DFT results

When CHCCHCHC adsorbed on Ru(10-11) is calculated with rev-vdW-DF2, the net Bader charge on the adsorbate is -1.10 e, the work function change on adsorption (one adsorbate per 0.93 nm²) is -0.64 eV and the highest harmonic wavenumber of the adsorbate is 3056 cm-1.
We ran r²SCAN-D4//ωB97X-D3(BJ) on the electron-induced loss of a singly charged chlorine cation from gas-phase AlCl2(NC4H8) leaving neutral AlCl(NC4H8) and 2 free electrons (ligand: pyrrolidino) (remark: not checked against measurements) and found that its thermochemical threshold energy at 0 K is 18.03 eV.
When RuO4 adsorbed on a full inhibitor layer of HCOOH (bound by HCOOH + OH* → CHO2* + H2O; 4.1 per nm²) on amorphous SiO2 with 4.1 OH per nm² (1.45 nm² cell) is calculated with HSE06-D3(BJ)//r²SCAN+rVV10 (remark: not checked against measurements; one patch of a glass that a learned potential made; the slab has a lower form), the molecular adsorption energy (negative if bound) is -0.69 eV.
We ran r²SCAN on an O atom (neighbours Zn at 1.97 Å (which has 4 O), Zn at 1.99 Å (4 O), Zn at 2.00 Å (4 O), Zn at 2.17 Å (5 O); 2.41 Å from the defect) at interstitial H (charge 0; as H on metal; nearest metals Zn at 1.8 Å, Zn at 1.8 Å, Zn at 2.4 Å, Zn at 3.0 Å and Zn at 3.1 Å) in a-In-Zn-O (cation ratio In:Zn = 1:3) (remark: a learned potential made the glass; the structure isn't a minimum in HSE06; this form is never the stable one in HSE06) and found that its isotropic ¹⁷O hyperfine coupling is -29.5 MHz, its principal ¹⁷O hyperfine value (smallest in size) is -0.8 MHz, its principal ¹⁷O hyperfine value (middle in size) is -1.0 MHz and its principal ¹⁷O hyperfine value (largest in size) is -86.6 MHz.
When a neutral P atom interacting with a neutral Rh atom in vacuum (pair energy minus the sum of the isolated-atom energies, lowest state found) is calculated with scalar-relativistic Hartree-Fock (remark: not checked against measurements), the interaction energy (0.2 Å apart) is 12005.5 eV, the interaction energy (0.25 Å apart) is 7362.0 eV, the interaction energy (0.3 Å apart) is 4858.1 eV, the interaction energy (0.35 Å apart) is 3388.7 eV, the interaction energy (0.4 Å apart) is 2391.9 eV and the interaction energy (0.45 Å apart) is 1707.5 eV.
We ran rev-vdW-DF2//r²SCAN+rVV10 on the reaction MoCl5 → MoCl4* + Cl* at a full inhibitor layer of 3-hexyne (bound by hexyne + H* → C6H11*; 2.7 per nm²), less one molecule per cell, on amorphous TiO2 surface with an OH density of 4.1 nm⁻² (1.46 nm² periodic slab model) (remark: not checked against measurements; one patch of a glass that a learned potential made) and found that its reaction energy (from the separated reactants to the adsorbed products) is -1.13 eV.
We ran r²SCAN-D4/SMD//B3LYP-D4 with no outer waters and a literature proton hydration energy on the aqueous equilibrium C6H11N3O2²⁺ ⇌ C6H10N3O2⁺ + H⁺ (ligand, in any protonation state: L-histidinate) (remark: the same calculation in ωB97M-V/SMD missed its lab check; the method's mean absolute error on like measurements is 3.4 log units) and found that its pKa at 25 °C is -0.8.
We ran HSE on Ni on Si's site in diamond cubic Si in Fd-3m (charge -1, spin 1/2, about Cs symmetry, nucleus: Si with 4 Si at 2.36 Å, 5.98 Å from the atom with the most spin, mean of 2 alike) (remark: not the lowest state that a search found; the ground state is unsure; the isotropic part lacks core polarization) and found that its principal ²⁹Si hyperfine value (smallest in size) is -16.8 MHz, its principal ²⁹Si hyperfine value (middle in size) is -17.3 MHz and its principal ²⁹Si hyperfine value (largest in size) is -25.9 MHz.
When a Ga atom (with a share of the trapped electrons; neighbours O at 1.89, 1.92, 1.95 and 1.96 Å; nearest metal In at 2.62 Å; 1.95 Å from the defect) at an O vacancy (charge 0; the missing O was bonded to 2 In and 2 Ga; nearest metals In at 1.6 Å, Ga at 2.0 Å, Ga at 2.4 Å, In at 2.6 Å and Zn at 2.9 Å) in glassy InGaZnO4 is calculated with HSE06 on r²SCAN geometries (remark: such values missed their lab check; a learned potential made the glass), the quadrupole coupling C_Q of ⁷¹Ga is 32.0 MHz and the field-gradient asymmetry η is 0.56.
When Ti substituting for Al at the Σ3 (112)[1-10] symmetric tilt grain boundary in CsCl-type IrAl (one solute atom per 0.88 nm²) is calculated with GGA-PBEsol (remark: not checked against measurements), the segregation energy from a substitutional site in bulk IrAl (negative if bound) (most stable site) is -0.30 eV.
We ran PBEsol ΔSCF on r²SCAN+rVV10 geometries on a surface Si atom (bonded to 4 N; 3.6 Å below the adsorbate-free surface's top heavy atom) beside intact adsorbed ZrCp(NMe2)3 on amorphous Si3N4 with NH2 and NH surface densities of 4.3 and 4.3 nm⁻², respectively (θ = 0.86 nm⁻²) (remark: its lab check passed, but had no case like this; one small patch, and a learned potential made the glass; the surface is metastable, as it has a lower form; partly dissociated, with a bond stretched by over 18%; a bond of the surface opens) and found that its core-level Si 2p3/2 binding energy (from the vacuum level of the adsorbate-free surface, calibrated to one measured line) is 105.14 eV and its core-level Si 2p3/2 binding-energy shift (relative to the substrate's own line) is 0.03 eV.
We ran ωB97M(2)//PBE0-D3(BJ) on the gas-phase reaction ZnMe(OCH2CF3) → ZnMe + OCH2CF3 (remark: not checked against measurements) and found that its bond dissociation enthalpy at 298 K is 397.5 kJ/mol.
We ran r²SCAN+rVV10 on H2 adsorbed on amorphous HfO2 with 6.7 OH per nm², carrying the product of MoOCl4 → MoOCl3* + Cl* (1.19 nm² cell) (remark: not checked against measurements; one patch of a glass that a learned potential made; the precursor's own reaction is doubtful; the reference surface relaxed to a lower form) and found that its molecular adsorption energy (negative if bound) is -0.03 eV.
We ran r²SCAN on Ga on In's site next to interstitial O in bixbyite In2O3 in Ia-3 (charge +2, on the In site with 6 O at 2.13 to 2.23 Å) (remark: such values missed their lab check) and found that its initial-state O 1s binding-energy shift from the perfect crystal (one atom 1.0 Å from the defect's centre) is 6.09 eV, its initial-state O 1s binding-energy shift from the perfect crystal (one atom 1.9 Å from the defect's centre) is 3.23 eV, its initial-state O 1s binding-energy shift from the perfect crystal (one atom 2.0 Å from the defect's centre) is 3.24 eV, its initial-state O 1s binding-energy shift from the perfect crystal (one atom 2.1 Å from the defect's centre) is 0.70 eV, its initial-state O 1s binding-energy shift from the perfect crystal (one atom 2.3 Å from the defect's centre) is 1.25 eV and its initial-state O 1s binding-energy shift from the perfect crystal (one atom 2.4 Å from the defect's centre, the lower in value of 2 sorts there) is 0.86 eV.
We ran HSE on As(i) in triclinic ordered GeSe0.75S0.25 in #2 (ordered alloy) (remark: a lower state may be missing; a further charge may be stable; this method missed its lab check) and found that its lowest stable charge is -1 e.
We ran RPBE//r²SCAN+rVV10 on the etch step H(g) → H (on its neighbour Ge), with the surface's Ge-Ge parted (the first reaction of H• near the Ge-Ge back bond of (*Ge)2(*GeCl)GeCl) on Ge(100)-(2×1), with one Cl on each dimer atom (1.28 nm² cell) (remark: r2SCAN+rVV10 missed its lab check on barriers; a lower path may exist; another bond may react more easily; semilocal DFT tends to lower or remove radicals' barriers; the saddle may be that of another motion) and found that its activation barrier (from the adsorbed state) is 0.06 eV, its transition-state energy (relative to the separated reactants) is 0.14 eV, its reverse barrier is 1.06 eV and its overall barrier (largest rise from any state to a later one) is 0.14 eV.
We ran ωB97M-V//ωB97X-D3(BJ) on the gas-phase dissociative ionization e⁻ + Ir(hfac)(C2H4) → Ir(C2H4) + hfac⁺ (rearranged) + 2 e⁻ (hfac: hexafluoroacetylacetonato) (remark: not checked against measurements) and found that its thermochemical threshold energy at 0 K is 13.90 eV.
When an adlayer of CH3CH(CH2)CH3 on Al-terminated RuAl(100) (1.07 nm² cell) is calculated with r²SCAN+rVV10//rev-vdW-DF2 (remark: not checked against measurements; at best metastable in rev-vdW-DF2; a forced packing, past saturation), the mean formation energy per adsorbate (7.4 per nm², against CH4(g) and H2(g)) is 4.20 eV.
We ran transition-state theory on optB88-vdW//r²SCAN+rVV10 on MoO2Cl2 adsorbed on a full inhibitor layer of butylphosphonic acid (bound by BuPO3H2 → PC4H10O3* + ½ H2; 5.9 per nm²), less one molecule per cell, on Mo (110), bare (10 Pa gas pressure, 1.54 nm² cell) (remark: not checked against measurements; the adsorbed precursor has a lower state, perhaps behind a barrier; the adsorbed precursor is ionized, so this holds only at about one per cell; the reference layer relaxed to a lower form; with estimated vibrations) and found that its log10 of the equilibrium fractional coverage by the intact molecule, ignoring reactions (400 °C) is -4.5.
When gaseous Zn(OEt) (name: ethoxozinc) is calculated with r²SCAN-D4//ωB97X-D3(BJ) (remark: not checked against measurements), the vertical ionization energy is 8.37 eV, the vertical electron affinity is 1.37 eV, the adiabatic electron affinity is 1.61 eV and the anion vertical detachment energy is 1.82 eV.
When the gas-phase dissociative ionization e⁻ + ZnMe(iBu) → ZnMe + iBu⁺ (rearranged) + 2 e⁻ is calculated with ωB97M-V//ωB97X-D3(BJ) (remark: not checked against measurements), the thermochemical threshold energy at 0 K is 9.35 eV.
When B(i) in hexagonal AlTi2C in #194 (preferred site, B with 3 Al nearest neighbors, B2H6 as B source and H2 as by-product) is calculated with RPBE on rescaled r²SCAN geometries (remark: not checked against measurements), the solution energy (without zero-point energy) is 0.52 eV and the solution energy (with zero-point energy from r2SCAN) is 0.17 eV.
We ran scalar-relativistic CCSD(T) on a neutral Cr atom interacting with a neutral Bi atom in vacuum (pair energy minus the sum of the isolated-atom energies, lowest state found) (remark: not checked against measurements; lacks spin-orbit coupling, which matters here; less sure, as one determinant describes the pair poorly) and found that its interaction energy (1.2 Å apart) is 90.17 eV.
When scandium replacing carbon at the intrinsic stacking fault on the (111) plane in cubic C in #227 (q = -1, with respect to the same defect in the bulk) is calculated with r²SCAN (VASP) (remark: not checked against measurements), the site energy (0.3 Å from the fault's middle, in hexagonal stacking) is -1.000 eV, the site energy (1.8 Å from the fault's middle, in hexagonal stacking) is 0.019 eV, the site energy (2.3 Å from the fault's middle, in cubic stacking) is -0.836 eV, the site energy (3.9 Å from the fault's middle, in cubic stacking) is 0.269 eV and the site energy (10.1 Å from the fault's middle, in cubic stacking) is 0.000 eV.
We ran r²SCAN + Boltzmann transport with a constant mean free path on rhombohedral Ga7Rb in #166 (after r2SCAN structural relaxation) (remark: not checked against measurements) and found that its transverse orbital magnetoresistance Δρ/ρ (averaged over three axes, with field times mean free path at 100 T nm) is 3.0 %, its transverse orbital magnetoresistance Δρ/ρ (averaged over three axes, with field times mean free path at 1000 T nm) is 81 %, its longitudinal orbital magnetoresistance Δρ/ρ (averaged over three axes, with field times mean free path at 100 T nm) is 1.6 % and its longitudinal orbital magnetoresistance Δρ/ρ (averaged over three axes, with field times mean free path at 1000 T nm) is 30 %.
We ran r²SCAN+rVV10//rev-vdW-DF2 on the reaction Al(dmap)(CH3)* → Al(CH3)* + dmap* on Al/Ni-terminated NiAl(110) (dmap: 1-dimethylamino-2-propoxide) (remark: this method puts whole depositions too far uphill) and found that its reaction energy (each species adsorbed separately) is 0.78 eV.
When the reaction O-H* + MoO2Br2 → O-MoO2Br* + HBr at a full inhibitor layer of bis(dimethylamino)dimethylsilane (bound by SiMe2(NMe2)2 + H* → SiC4H12N* + C2H7N; 1.8 per nm²), less one molecule per cell, on amorphous Al2O3 surface with an OH density of 7.2 nm⁻² (10 Pa gas pressure, 1.11 nm² cell) is calculated with transition-state theory on optB88-vdW//r²SCAN+rVV10 (remark: not checked against measurements; one patch of a glass that a learned potential made; the slab has a lower form; with estimated vibrations), the Arrhenius activation energy of the reaction from the adsorbed state (400 °C) is 0.68 eV, the log10 of the rate constant of the reaction from the adsorbed state in s⁻¹ (400 °C) is 8.1, the log10 of the reverse rate constant in s⁻¹ (400 °C) is 8.6, the Arrhenius activation energy of desorption of the gaseous product (400 °C) is 0.33 eV, the log10 of the rate constant of desorption of the gaseous product in s⁻¹ (400 °C) is 12.3 and the log10 of the reaction probability per collision (400 °C) is -0.1.
We ran RPBE//rev-vdW-DF2 on the reaction Ni(CH3CH(CH3)NCHCHNC(CH3)CH3)(iPr-dad)* → Ni(iPr-dad)* + CH3CH(CH3)NCHCHNC(CH3)CH3* on Ni/Si-terminated NiSi(111) (iPr-dad: 1,4-diisopropyl-1,4-diazabutadiene) (remark: this method puts whole depositions too far uphill; the surface itself rearranges) and found that its reaction energy (each species adsorbed separately) is -1.50 eV.
When the vapor-phase elimination of atomic Cl from SnClI3 to give SnI3 is calculated with B2GP-PLYP-D3(BJ)//ωB97X-D3(BJ) (remark: not checked against measurements), the bond dissociation energy at 0 K is 3.32 eV.
When the Si-C bond-breaking step in wet etching of low-k SiCOH (modeled by the Si(CH3)3-CH3 cluster) by aqueous OH⁻ (adduct-free direct pathway, 1 M etchant, 3 added explicit waters) is calculated with LC-ωPBE-D3(BJ)/SMD//B3LYP-D4 (remark: this method missed its lab check; B3LYP-D4 and ωB97M-V disagree, so the saddle may be misplaced), the Gibbs energy barrier at 25 °C (largest rise from the reactants or any minimum reached first) is 191.2 kJ/mol and the log10 of the Eyring rate per bond in s⁻¹ (25 °C, 1 mol/L of etchant) is -20.7.
When an O atom (bonded to 1 In, 1 Ga and 1 Zn; to 1 In, 1 Ga and 2 Zn without the defect; 3.14 Å from the defect) at interstitial H (charge +1; as a hydroxyl; nearest metals Zn at 2.2 Å, Zn at 2.5 Å, Zn at 2.5 Å, In at 2.7 Å and Zn at 3.1 Å) in amorphous mixed oxide of indium, gallium and zinc in the atomic proportions 1:1:2 is calculated with HSE06 on r²SCAN geometries (remark: such values missed their lab check; a learned potential made the glass), the quadrupole coupling C_Q of ¹⁷O is 4.18 MHz.
When the reactant complex of the gas-phase addition MoO2(acac)2 + H2O → MoO(acac)2(OH)2 (singlet; acac: acetylacetonate) is calculated with ωB97M-V//ωB97X-D3(BJ) (remark: not checked against measurements), the enthalpy at 298 K relative to the separated reactants is -29.6 kJ/mol.